Calculated properties

Q: What does r2SCAN give for the (10-14) surface of BaZn(CO3)2 in R-3?
A: The γ_surf is 0.3 J m⁻².